Computed values

## reaction MoHCp(CO)3* → MoHCp(CO)2* + CO* on Mo(110) precovered with 11.4 O per nm², 1.75 nm² cell
RPBE//rev-vdW-DF2 results
remark: the layer has a lower arrangement that the search missed
transition-state level on the energy profile, with the gas-phase reactant as zero: 0.08 eV
TS energy shift, covered minus clean surface, gas-referenced: 2.96 eV

## clean (110) facet of RuAl, ordered monolayer of the phosphonic acid C12H11O3P (R-PO(OH)2 → RPO3H* + ½ H2, R = biphenyl-4-yl), 3.19 molecules per nm², 2 per cell
optB88-vdW on rev-vdW-DF2 geometries results
remark: this kind of calculation missed its lab check; r2SCAN+rVV10's magnetism here may be an artefact; such changes were mostly too negative; noisy by about 0.05 eV
work function shift ΔΦ on coating: -1.65 eV

## gaseous ReF4, name: rhenium tetrafluoride
G0W0@ωB97X-D3(BJ)//ωB97X-D3(BJ) results
remark: not checked against measurements
electron binding energy of occupied level 13, numbered downward from the highest with degenerate levels taken together: 36.7 eV
electron binding energy of occupied level 14, numbered downward from the highest with degenerate levels taken together: 37.4 eV

## bare bixbyite In2O3(111), surface O atom (bonded to 2 In, and to N of the adsorbate; 0.1 Å below the adsorbate-free surface's top heavy atom) beside reacted NF3 (split into NO (with O from the slab, on O) and 3 × F (on In)), coverage 0.56 per nm²
r²SCAN on r²SCAN+rVV10 geometries results
remark: other products may be lower; less sure, as electrons probably drifted into a level that the hole pulls down
Bader charge on O in the core-hole state, including the charge of the hole: -0.53 e

## S-decorated V_O near the interface between the (100) face of orthorhombic Hf0.5Zr0.5O2 and amorphous SiO2, 0.3 Å into the orthorhombic Hf0.5Zr0.5O2 from interface 1
HSE06 results
remark: one site in one model; this method missed its lab check
33S isotropic hyperfine interaction at the main spin-bearing atom, charge state +1: 32.8 MHz

## oxygen vacancy near the HfO2/Ge(001) interface, 1.2 Å into the amorphous HfO2 from interface 1, the upper (001) face of Ge against HfO2, at a site bonded to 1 Ge + 1 Hf
HSE06 results
remark: one site in one model; a metastable level; not converged with the cell's size; this method missed its lab check; includes rebonding
mass-weighted displacement ΔQ between charge states +1 and 0: 25.1 amu^½ Å

## bare (110) face of In0.5Ga0.5As, O atom (bonded to C, and to Ga of the surface) of intact adsorbed acetic acid, coverage 0.69 per nm²
r²SCAN on r²SCAN+rVV10 geometries results
remark: the alloy is an ordered stand-in; less sure, as electrons probably drifted into a level that the hole pulls down
Bader charge on O in the core-hole state, including the charge of the hole: -0.74 e
adsorbate Bader electron gain in the core-hole state (overstates charge transfer): 0.26

## a 2-atom Zn cluster on monolayer MoTe2, lowest form found, unreacted with the surface
PBEsol results
remark: the same calculation in r2SCAN+rVV10 missed its lab check
E_b = [n E_adatom/slab − E_cluster/slab − (n − 1) E_slab]/n: 0.13 eV
detachment energy of one atom to an isolated adatom: 0.27 eV
formation energy per atom with respect to bulk metal: 1.24 eV
average binding energy per atom of the supported cluster, free-atom reference (positive = bound): 0.34 eV

## OH-terminated m-ZrO2(-111) (4.5 bridging OH nm⁻²), Cl atom (in BCl2; bonded to B, and to Zr of the surface; one of 2 alike) of the adsorbed product of the step O-H* + BCl3 → O-BCl2* + HCl, coverage 0.75 per nm²
r²SCAN on r²SCAN+rVV10 geometries results
remark: the product may have lower forms
ground-state Bader charge of Cl: -0.69 e
Bader charge on Cl in the core-hole state, including the charge of the hole: 0.03 e
adsorbate Bader electron gain in the core-hole state (overstates charge transfer): 0.25

## O vacancy defect near the interface of an amorphous SiO2 film with a β-Ga2O3(-201) substrate, 2.9 Å into the β-Ga2O3 from interface 1, at a site bonded to 4 Ga
HSE06 results
remark: one site in one model; a metastable level; not converged with the cell's size; this method missed its lab check
Fermi-level position of the +2/+1 charge-state crossover above the β-Ga2O3 VBM: 3.48 eV
transition level below conduction band of β-Ga2O3 (+2/+1): 0.71 eV
(+2/+1) charge transition level above the a-SiO2 VBM: 4.32 eV
conduction band minimum of amorphous SiO2 minus the (+2/+1) charge transition level: 3.15 eV
Fermi-level position of the -1/-2 charge-state crossover above the β-Ga2O3 VBM: 3.20 eV
transition level below conduction band of β-Ga2O3 (-1/-2): 0.99 eV

## amorphous oxide of Ga and Zn in the atomic ratio 1:1, Ga atom (with a share of the trapped electrons; neighbours O at 1.83, 1.90 and 1.91 Å; nearest metal Ga at 2.43 Å; 1.72 Å from the defect) at an O vacancy (charge 0; the missing O was bonded to 2 Ga and 1 Zn; nearest metals Ga at 1.2 Å, Ga at 1.7 Å, Zn at 2.7 Å, Ga at 3.1 Å and Zn at 3.3 Å)
LAK on r²SCAN geometries results
remark: such values missed their lab check; a learned potential made the glass
C_Q(⁷¹Ga): 18.3 MHz
EFG tensor asymmetry: 0.69

## transition state 2 along the aqueous F⁻ pathway cleaving Si-N in SiF3-N(SiH3)2, a cluster representing silicon nitride, 2 further explicit waters, etchant at 1 mol/L, associative path; at this point: Si-O forms
ωB97M-V/SMD//B3LYP-D4 results
Wiberg index of the scissile Si–N bond to the leaving group: 0.67
q_IAO(central Si): 1.97 e
IAO charge on the leaving N: -1.34 e
Wiberg bond index of the forming Si–O bond: 0.12

## alpha-quartz SiO2 (space group P3221), Tc on Si's site, charge 0, spin 1/2, about C2 symmetry, nucleus: O with 2 Si at 1.61 Å, 3.95 Å from the atom with the most spin, mean of 2 alike
HSE06 results
remark: the ground state is unsure
¹⁷O A-tensor eigenvalue of smallest magnitude: -0.05 MHz
¹⁷O HFC principal value A_ii (second largest in magnitude): -0.12 MHz
¹⁷O A-tensor eigenvalue of largest magnitude: -1.12 MHz
core-polarization contribution to the ¹⁷O isotropic hyperfine coupling constant: 0.17 MHz

## a free-standing (010) film of 6 cation layers cut from polar orthorhombic (Pca21) ZrO2, polar axis c, 2×1 cell, bare, doped with 1 La for Zr and 1 interstitial H per 54 Å² cell, dopants in the second cation layer
r²SCAN on r²SCAN+rVV10 geometries results
remark: the same calculation in r2SCAN+rVV10 missed its lab check; the doped film is only metastable with the dopants in the middle
relative energy of La at this site vs. the film center (negative if more stable here): -0.520 eV per La

## rhombohedral LaAlO3 (space group R-3c), Mg–Hf complex (Mg_{Al}–Hf_{Al}), charge 0, atom: Hf with 6 O at 1.98 to 2.03 Å, part of the defect
r2SCAN results
ground-state Bader charge of Hf: 2.52 e

## GaP (110) surface, no adsorbates, etch step CH3Cl(g) → CH3 (on 1 P) + Cl (on 1 Ga) (CH3Cl breaking its C-Cl bond), 1.25 nm² cell
r²SCAN+rVV10 results
zero-point vibrational energy correction to the barrier from the adsorbed state: -0.03 eV
ZPE correction to E_TS (referenced to separated reactants): 0.01 eV
ZPVE correction to the adsorption energy before reaction: 0.04 eV
zero-point correction to ΔE_r, infinitely separated reactants to product: 0.03 eV

## monoclinic Ga2O3, vacancy–Ca complex (V_{Ga}–Ca_{Ga}), on the Ga site with 4 O neighbours at a mean 1.84 Å and the Ga site with 6 O neighbours at a mean 2.00 Å, net spin 1 μB at charge +1 and 2 μB at charge 0
HSE06 results
remark: the same atoms are lower as another defect; the spin is unsure; may be a broken-symmetry spin state
(0/1+) charge transition level above the VBM: 1.09 eV
(0/1+) charge transition level below the CBM: 3.11 eV

## Si dangling bond bonded to three C atoms near the interface between nitrided SiO2 and the polar faces of 4H-SiC, 0.7 Å into the 4H-SiC from interface 1, the Si face, (0001), of 4H-SiC against nitrided SiO2, total charge 0, reaction: Si• + H2S → Si-SH + H
HSE06 results
remark: one path at one site in one model; the bonds that change differ from those named; not checked against measurements
E_a,fwd: 0.24 eV

## amorphous mixed oxide of indium, gallium and zinc in the atomic proportions 2:1:1, O atom (neighbours Ga at 1.88 Å (which has 3 O), In at 2.10 Å (5 O), In at 2.15 Å (5 O); 3.01 Å from the defect) at an O vacancy with one H 2.3 Å away (charge -1; as H on metal; the missing O was bonded to 1 In and 2 Ga; the metals nearest to the vacant site are Ga at 1.7 Å, In at 1.7 Å, Ga at 2.2 Å, Zn at 3.2 Å and In at 3.2 Å)
r2SCAN results
remark: not checked against measurements; a learned potential made the glass; it may ionize in a larger cell; metals trap two of the electrons, and in HSE06 such forms are almost never as stable as charge +1; without the cell's charged background, about 0.2 eV higher per unit of positive charge; with the core hole its sign may differ
initial-state ΔBE(O 1s) vs. the O mean in the defect-free film: 0.01 eV
O 1s binding energy shift without final-state effects, relative to the same atom in the absence of the defect: -0.45 eV

## hexagonal GaN, Mn–As complex (Mn_{Ga}–As_{N}), charge +2, spin 1, about C3v symmetry, nucleus: Mn with 3 N at 1.80 to 1.81 Å and 1 As at 2.23 Å, part of the defect and with the most spin
HSE06 results
remark: not checked against measurements
⁵⁵Mn quadrupole coupling constant C_Q: 4.91 MHz
asymmetry parameter of the electric-field-gradient (EFG) tensor: 0.00

## Sn_2 on one layer of hexagonal BN (h-BN), lowest form found, unreacted with the surface
PBEsol results
remark: the same calculation in r2SCAN+rVV10 missed its lab check
E_b = [n E_adatom/slab − E_cluster/slab − (n − 1) E_slab]/n: 1.01 eV
detachment energy of one atom to an isolated adatom: 2.03 eV

## I in place of one Ru atom in the top plane of the Ru(10-11) surface, I relaxes off the site
rev-vdW-DF2 results
remark: this method missed its lab check on pure metals; metastable, as the impurity lies lower away from the site
substitution energy ΔE_sub (I source: HI gas minus 0.5 H2, Ru sink: solid Ru): -1.61 eV
ΔE_seg (this site minus the equivalent site at 4.4 Å depth): -5.11 eV

## TiN(100) (bare), band of the antisymmetric Ti-N stretch of N bonded to Hf and five Ti (one mode per cell) at the reacting site after the step HfCl4 → HfCl3* + Cl*, 1.2 nm² cell
rev-vdW-DF2 results
remark: the product may have lower forms
bond length averaged over the stretching bonds: 2.218 Å

## Zn impurity in a Σ7 [-111](321) symmetric tilt boundary of FCC Cu, substituting for Cu, 4.18 solute atoms per nm²
r²SCAN + Landauer transport results
remark: this method missed its lab check on pure metals' clean boundaries; may not be converged
added area-specific resistance vs. the undoped boundary: -0.024 fΩ m²
resistance-area product: 0.133 fΩ m²
mean electron reflectivity: 13.2 %
ballistic Landauer conductance per unit area: 0.9934 ×10¹⁵ S/m²